Formula	Symmetry	Case	Theory	Remark	Result
Ir2ZnAl	Fm-3m	(110) surface, 8.5 Å film	r2SCAN	-	WF 4.97 eV
LaFBrI	R3m, No. 160	S replacing I, 1 in every 7 substituted	optB88-vdW	-	total spin moment ms of the cell 1 μ_B; maximum local spin moment 0.635 μ_B
KNa2P	Pmmn, No. 59	-	r2SCAN	-	mean atomic volume 28.0 Å³ per atom
ScGaAl (1 0 0) surface	Pnma, No. 62	slab thickness = 9.9 Å	LDA	-	density of states within about 0.2 eV of the Fermi energy 0.782 states/eV per atom
Ta2VNi6Zn3	Cmmm, No. 65	-	PBEsol	-	bulk modulus B0 195 GPa
MgZr2Pt2	P4/mbm, No. 127	neutral interstitial H, 30-atom supercell, elemental reference states	PBEsol	-	formation energy -0.47 eV
BaSi4O9	P-6c2	Be substituting for Si (4-fold site), 1 in 8	HISS	-	calculated width of the largest electronic gap close to EF 3.162 eV; calculated electronic gap between occupied and empty levels 2.970 eV; total spin moment ms of the cell 2 μ_B; maximum local spin moment 0.748 μ_B
CaMgAu4In2 (11-20) surface	R-3m, No. 166	slab thickness = 11.9 Å	HSE06	doubtful: it includes the strain energy of another functional's geometry	surface formation energy 0.73 J/m^2
CsKPdH4	I-4m2, No. 119	-	AM05	doubtful: it includes the strain energy of another functional's geometry	enthalpy of formation -0.36 eV/atom
RaGa2SiSe6	P1, No. 1	neutral Se-site vacancy (site 5 of 6), periodic cell with 30 atoms	OFR2	-	calculated width of the largest electronic gap close to EF 2.146 eV; calculated electronic gap between occupied and empty levels 2.146 eV
scheelite scandium vanadate	-	Ni replacing vanadium, 1 in every 4 substituted	r2SCAN	-	total spin moment ms of the cell 3 μ_B; maximum local spin moment 1.432 μ_B
Ga6AlN7	I-4m2	C substituting for N (site 2 of 4), 7.14% C	r2SCAN	doubtful: the moment doesn't fit the electron count, so bands are partly filled on this k-mesh	total spin moment ms of the cell 0.818 μ_B; maximum local spin moment 0.313 μ_B